r2SCAN meta-GGA run on Sc2InGa2N5 (P-1), P-1 order with 44% unlike pairs (remark: doubtful: it includes the strain energy of another functional's geometry) finished: ΔE relative to the C2/m configuration = -1.438 meV/atom
HSE06+BSE run on anatase (TiO2) finished: median optical transition energy = 5.883 eV
PET-OMat-S (machine-learned potential) run on Lu4CuIn3 (P4/mmm) finished: ΔHf = -0.39 eV atom⁻¹
DFT (PBEsol) run on LuRh2Ni (P4/mmm, #123) finished: volume = 14.8 Å³ per atom